At the HSE06+D3(BJ) level, InSbSSe2 in P3m1, no. 156 (remark: doubtful: it includes the strain energy of another functional's geometry) shows a formation enthalpy of -0.48 eV/atom.
At the mBEEF level, Sn3Ge3Si in Cm, no. 8 (remark: doubtful: it includes the strain energy of another functional's geometry) shows a formation enthalpy of 0.09 eV/atom.
According to r²SCAN+SOC, W6Ta in I4/mmm, no. 139 has a formation enthalpy of -0.06 eV/atom.
At the r²SCAN level, Mo2CuYO8 in P-1, no. 2 shows a formation enthalpy of -2.37 eV/atom.
According to HSE, Y2AuSi2 in P4/mbm (remark: doubtful: it includes the strain energy of another functional's geometry) has a formation enthalpy of -0.87 eV/atom.
At the GGA-PBEsol level, Sc5SiTe5 in C2/m, no. 12 shows a formation enthalpy of -1.16 eV/atom.
At the HSE level, GaAl3Pt2Rh4Ir2Mn4 in Fmm2, no. 42 (remark: doubtful: it includes the strain energy of another functional's geometry) shows a formation enthalpy of -0.93 eV/atom.
At the BEEF-vdW level, FeSeO4 (ferrous selenate) in Pmn2_1, no. 31 (remark: not the ground state; doubtful: it includes the strain energy of another functional's geometry) shows a formation enthalpy of -0.70 eV/atom.
According to MS0, Mo3Zn2O8 in P6_3mc, no. 186 (remark: doubtful: it includes the strain energy of another functional's geometry) has a formation enthalpy of -1.84 eV/atom.
At the PET-OMat-S (machine-learned potential) level, AgYMg in P-62m, no. 189 shows a formation enthalpy of -0.29 eV/atom.
At the r²SCAN+SOC level, PtCa2As2 in C2/m, no. 12 (remark: doubtful: it includes the strain energy of another functional's geometry) shows a formation enthalpy of -1.12 eV/atom.
According to PET-OMat-S (machine-learned potential), TaRb3S2Se2 in Fmm2, no. 42 has a formation enthalpy of -1.20 eV/atom.
According to rev-vdW-DF2, InHg2RbTe4 in I222, no. 23 (remark: doubtful: it includes the strain energy of another functional's geometry) has a formation enthalpy of -0.36 eV/atom.
According to r²SCAN, Eu2O2S in P-3m1, no. 164 has a formation enthalpy of -2.87 eV/atom.
At the PET-OMat-S (machine-learned potential) level, Al3GaSbPAs2 in Amm2, no. 38 shows a formation enthalpy of -0.37 eV/atom.
According to r²SCAN+SOC, RuNbP in Pnma, no. 62 (remark: doubtful: it includes the strain energy of another functional's geometry) has a formation enthalpy of -0.93 eV/atom.
According to PET-OMAD-S (machine-learned potential), Au4PdSc in C2/m, no. 12 has a formation enthalpy of -0.51 eV/atom.
At the MACE-MPA-0 (machine-learned potential) level, Cu6AsPS4Se4 in Amm2 shows a formation enthalpy of -0.19 eV/atom.
At the r²SCAN level, Ta3Ti3GeSi2 in P-62m, no. 189 shows a formation enthalpy of -0.61 eV/atom.
At the r²SCAN level, InAg3 in P6_3/mmc, no. 194 shows a formation enthalpy of -0.05 eV/atom.
According to r²SCAN, SnGeTeS3 in P1, no. 1 has a formation enthalpy of -0.33 eV/atom.
According to MACE-MPA-0 (machine-learned potential), Ba3Sb2P in P-62m has a formation enthalpy of -0.99 eV/atom.
At the SevenNet-0 (machine-learned potential) level, Ga3AlAs3Sb in R3m shows a formation enthalpy of -0.31 eV/atom.
At the r²SCAN level, Mn3Ta2Si in P6_3/mmc, no. 194 (remark: doubtful) shows a formation enthalpy of -0.35 eV/atom.
At the SevenNet-0 (machine-learned potential) level, RuO2 (ruthenia) in C2/m, no. 12 shows a formation enthalpy of -0.94 eV/atom. Experiment gives RuO2 (tetragonal, P42/mnm) a formation enthalpy of -305 kJ/mol, or -1.054 eV/atom (298 K).
According to PET-MAD-S 1.6+D3(BJ) (machine-learned potential), Cs2KInF4 in Cm has a formation enthalpy of -2.67 eV/atom.
According to GGA-PBEsol, Pt2GeSi2 in P2_1/m, no. 11 has a formation enthalpy of -0.48 eV/atom.
At the OFR2 level, Ga3Pt2Mg4 in C2/m, no. 12 (remark: doubtful: it includes the strain energy of another functional's geometry) shows a formation enthalpy of -0.53 eV/atom.
At the GGA-PBEsol level, Pb3GeTe12 in I4/mmm, no. 139 shows a formation enthalpy of -0.11 eV/atom.
At the HSE level, Ti9Zn3C2N in P-3m1 (remark: doubtful: it includes the strain energy of another functional's geometry) shows a formation enthalpy of -0.70 eV/atom.
At the GGA-PBEsol level, Ga2GeO5 in Cmcm, no. 63 shows a formation enthalpy of -1.82 eV/atom.
At the HSE level, Ag2BiSbSe4 in Imma shows a formation enthalpy of -0.25 eV/atom.